Simulation summary

When trigonal tin silicide (SnSi7) (P3m1, no. 156) (-2.4% uniaxial strain along [1-100], other dimensions held) is calculated with r2SCAN, the density of states within about 0.2 eV of the Fermi energy is 0.067 states/eV per atom, the E_strained − E_unstrained is 6.258 meV atom⁻¹ and the uniaxial stress (+ tensile, − compressive) is -3.876 GPa.
When Ba2CuAg (R3m) is calculated with LDA, the heat of formation is -0.11 eV per atom.